We ran DFT (r2SCAN) on a CH3-treated Si dangling bond (N3 back-bonded) near the Si3N4/GaN interface on the polar faces (interface 2, GaN (000-1) (N face)/amorphous Si3N4, d = 1.0 Å into the Si3N4) (remark: one site in one model; the site was built around H, so may be tight; a lower structure may be missing; not checked against measurements) and found that its CH3 binding energy (positive = bound) vs. the free radical, charge state 0 before and after is 2.57 eV, its binding energy (positive if bound) relative to a free CH3 radical, Fermi level at the VBM of GaN is 0.20 eV, its E_bind (gas-phase CH3 radical reference, >0 = bound), EF at midgap of GaN is 1.38 eV and its E_bind (> 0 for bound) with respect to free CH3•, EF at CBM(GaN) is 2.56 eV.